Computed values

Mo₂C [Pbcn, #60], F in an interstitial position, alternative low-energy configuration, F coordinated to 6 Mo and 5 C, 1.87 Å from the closest Mo site of the defect-free lattice | DFT-r2SCAN | shortest F-Mo interatomic distance: 2.21 Å | shortest F-C interatomic distance: 2.44 Å
Mo [Im-3m], Cl-F pair (Cl on Mo's site and F off-centre on a vacant Mo site), 108-site supercell, 2.41 Å apart, on lattice sites 2.73 Å apart, sharing no host neighbours, F beside 4 Mo | DFT-r2SCAN | shortest F-Mo interatomic distance: 2.14 Å | offset Δr(F) from the lattice site: 1.16 Å